HSE06 run on Nb3HfC2N2 (Pmmm) finished: computed band-gap energy = 0.0 eV
PBEsol run on rubidium zinc arsenide RbZnAs (P-6m2) finished: computed band-gap energy = 0.2 eV